{"formula": "CoTeSe", "sg": "P3m1", "xc": "r2SCAN+rVV10", "avg. Im ε_inter for λ from 800 to 2500 nm": 24}
{"formula": "HfTiAs", "sg": "#129", "xc": "r²SCAN", "avg. Im ε_inter for λ from 800 to 2500 nm": 29}
{"formula": "CaPdGa2Ge", "sg": "#44", "xc": "r²SCAN", "avg. Im ε_inter for λ from 800 to 2500 nm": 19}
{"formula": "Hf3PdAl3Ge2", "sg": "#189", "xc": "r²SCAN", "avg. Im ε_inter for λ from 800 to 2500 nm": 37}
{"formula": "Y3Zn3Ge2", "sg": "#63", "xc": "r²SCAN", "avg. Im ε_inter for λ from 800 to 2500 nm": 25}
{"formula": "Zr2Si2TeS", "sg": "#99", "xc": "r²SCAN", "avg. Im ε_inter for λ from 800 to 2500 nm": 25}
{"formula": "LaPdGa2Al", "sg": "#119", "xc": "r²SCAN", "avg. Im ε_inter for λ from 800 to 2500 nm": 29}
{"formula": "Sr4AlBi4", "sg": "P42/nmc", "xc": "r2SCAN+rVV10", "avg. Im ε_inter for λ from 800 to 2500 nm": 6.9}
{"formula": "TiIrPdGa", "sg": "#119", "xc": "r²SCAN", "avg. Im ε_inter for λ from 800 to 2500 nm": 33}
{"formula": "LaYC", "sg": "#59", "xc": "r2SCAN+rVV10", "avg. Im ε_inter for λ from 800 to 2500 nm": 13}
{"formula": "ZrNi2Pt", "sg": "#119", "xc": "r²SCAN", "avg. Im ε_inter for λ from 800 to 2500 nm": 29}
{"formula": "Sc6SnTe5", "sg": "#12", "xc": "r2SCAN+rVV10", "avg. Im ε_inter for λ from 800 to 2500 nm": 5.2}
{"formula": "Ba3Sn2Bi3", "sg": "C2/m", "xc": "r2SCAN+rVV10", "avg. Im ε_inter for λ from 800 to 2500 nm": 18}
{"formula": "CuAg3Au4", "sg": "I4/mmm", "xc": "r²SCAN", "avg. Im ε_inter for λ from 800 to 2500 nm": 9.2}
{"formula": "Ti3AlN", "sg": "#63", "xc": "r²SCAN", "avg. Im ε_inter for λ from 800 to 2500 nm": 25}
{"formula": "Ta5Ni4P4", "sg": "#87", "xc": "r²SCAN", "avg. Im ε_inter for λ from 800 to 2500 nm": 40}
{"formula": "DyRh2B2C", "sg": "#139", "xc": "r²SCAN", "avg. Im ε_inter for λ from 800 to 2500 nm": 23}
{"formula": "Li4Pd3Si", "sg": "#155", "xc": "r²SCAN", "avg. Im ε_inter for λ from 800 to 2500 nm": 37}
{"formula": "Au5Al2", "sg": "#15", "xc": "r²SCAN", "avg. Im ε_inter for λ from 800 to 2500 nm": 56}
{"formula": "Y2CuZn3Al4", "sg": "#115", "xc": "r²SCAN", "avg. Im ε_inter for λ from 800 to 2500 nm": 25}
{"formula": "La2CoAgC", "sg": "#123", "xc": "r²SCAN", "avg. Im ε_inter for λ from 800 to 2500 nm": 27}
{"formula": "Mn2Ni3P", "sg": "#166", "xc": "r²SCAN", "avg. Im ε_inter for λ from 800 to 2500 nm": 39}
{"formula": "YScTa2Ge2", "sg": "#99", "xc": "r²SCAN", "avg. Im ε_inter for λ from 800 to 2500 nm": 20}
{"formula": "half-Heusler MgCuSn", "xc": "r²SCAN", "avg. Im ε_inter for λ from 800 to 2500 nm": 12}